RuC4O4I2 (C2/c) was studied in r²SCAN+rVV10, where its volume equals 21.6 Å^3/atom.